Computed values

Formula  Symmetry  System  Method  Remark  Result
Mn3Co  Pm-3m, cubic  lattice parameters set to Mn3Ir values  r²SCAN+SOC  -  total magnetic moment per atom 3.45 μB/atom
Li5TlO4  P2/m, monoclinic  -  DFT (PBEsol)  doubtful  directionally averaged hole effective mass (harmonic mean) 1.429 m_e
Ru2RhAl3  Cmmm  -  HSE06 hybrid DFT  -  D(E) averaged from about 0.2 eV below to about 0.2 eV above EF 0.303 states/eV per atom
MgZnAg2  Fm-3m  -  r2SCAN meta-GGA  -  electron-phonon coupling strength λ 0.317; 300 K electron mean free path 19.46 nm